Calculated properties

Compound  Symmetry  Case  Method  Remark  Result
monoclinic Y6BSe3S2  C2/m  -  r2SCAN  -  a-axis length 6.863 Å; cell parameter along the b axis 11.88 Å; cell parameter along the c axis 6.984 Å; ρ 5.217 g/cm3; mean distance to the closest neighbouring atom 2.696 Å; ∠(a, c) of the conventional cell 109.0 deg
orthorhombic MgLa2Cu4Si3  C222  aluminum on the silicon site (5-fold site), site fraction 1/9  LDA  -  density of states N(E) averaged over approximately E_F ± 0.4 eV 0.472 states/eV per atom
tetragonal PdZnIn4 (101)  P4/mmm  3.7-Å-thick slab  EV93  doubtful  density of states N(E) averaged over approximately E_F ± 0.2 eV 0.444 states/eV per atom
tetragonal PtAl4Ge (101)  P4/mmm  3.4-Å-thick slab  PBEsol  -  density of states N(E) averaged over approximately E_F ± 0.2 eV 0.294 states/eV per atom
MoAl5  R-3c  Fe substituting for Al (next to 9 Al and 3 Mo), 10% Fe  BEEF-vdW  -  density of states N(E) averaged over approximately E_F ± 0.4 eV 0.504 states/eV per atom; spin polarization near E_F -9.16 %; total magnetic moment per cell 2.127 μB; maximum local spin moment 1.881 μB
orthorhombic GaAlBN3  Cmc21  neutral nitrogen vacancy (site 1 of 3), 24 atoms/cell  HSE06  doubtful: a missing or small moment may come from starting with too little spin, or none  theoretical largest E_g near the Fermi energy 2.188 eV; theoretical HOMO-LUMO gap 0.000 eV; total magnetic moment per cell 0.000 μB; maximum local spin moment 0.000 μB
tetragonal Mg4GaSn5 (110)  P4/mmm  9.4-Å-thick slab  HSE06  -  theoretical bandgap 0.00 eV
BiSb3SeTe5  Cm  -  PET-OMAD-S+D3(BJ) (machine-learned potential)  -  Hill shear modulus 20.98 GPa; E_VRH 54.66 GPa; Poisson's ratio ν_H in the Hill approximation 0.303
orthorhombic AgNi2GaF8 (100)  Cmmm  10.0-Å-thick slab  PBEsol  -  maximum local spin moment 1.659 μB
La2PtPd5  Pbam  neutral La vacancy, 32-atom cell, from the pure elements  rev-vdW-DF2  doubtful: it includes the strain energy of another functional's geometry  defect formation energy 5.25 eV
rhombohedral InGaZnO4  R3m  rhenium on the indium site, site fraction 1/4  r2SCAN  doubtful: the moment doesn't fit the electron count, so bands are partly filled on this k-mesh  total magnetic moment per cell 2.688 μB; maximum local spin moment 2.321 μB
SrPd2Sb  Pnma  -  PBEsol  -  compression modulus 84 GPa